Ru incorporated on the Al sublattice (RuAl) in AlN (charge 0, spin 1/2, about C1 symmetry, nucleus: Ru with 4 N at 2.01 to 2.10 Å, part of the defect and with the most spin) was studied in HSE (remark: not checked against measurements), where its e²Qq/h for ¹⁰¹Ru equals -132 MHz and its asymmetry parameter of the electric-field-gradient (EFG) tensor equals 0.70. Within DD-PBE0 on HSE06 geometries, an interstitial Ru atom (Ru_{i}) in alpha-Al2O3 (charge 0, spin 1, about S6 symmetry, nucleus: Ru with 2 Al at 2.20 Å and 6 O at 2.22 Å, part of the defect and with the most spin) (remark: not checked against measurements; the ground state is unsure) is found to have an e²Qq/h for ¹⁰¹Ru of 147 MHz.